Simulation summary

Compound	Space group	Theory	Result
CdCu₂S₃SeSi	No. 8	phonons at Γ and the response to a field (r2SCAN)	static dielectric constant ε_s (AMSET input) 9.9; effective polar optical phonon energy ħω_po 27 meV
HfPV	No. 189	r2SCAN meta-GGA	elastic shear modulus 121 GPa; elastic modulus 297 GPa
alpha-scandium oxyhydroxide	-	r2SCAN meta-GGA	calculated band gap 5.22 eV
CuRh₂Te₄	No. 12	r2SCAN meta-GGA	bulk elastic modulus 75 GPa
Bi₃O₇Sb	No. 2	HSE06 hybrid DFT	optical birefringence at a wavelength of 248 nm based on the HSE06 electronic structure 0.551; index of refraction at λ = 248 nm (HSE06) 2.89
Ca₂Na₅	No. 166	r2SCAN meta-GGA	bulk elastic modulus 10 GPa
Rb2GeTeO6	R3	full matrix elements in PBEsol, on HSE06's bands	μ_p (full-matrix-element calculation) 0.6 cm² V⁻¹ s⁻¹
As₃Na₄	No. 63	r2SCAN+rVV10	degree of current spin polarization (negative when minority-spin dominated) 0.00 %; rms Fermi velocity 4.73 10⁵ m/s; smallest principal value of the plasma frequency tensor 0.48 eV; ρλ product 66.1 10⁻¹⁶ Ω m²; minimum ρλ over the transport axes 25.4 10⁻¹⁶ Ω m²; (ρλ)_max (worst axis) 995.0 10⁻¹⁶ Ω m²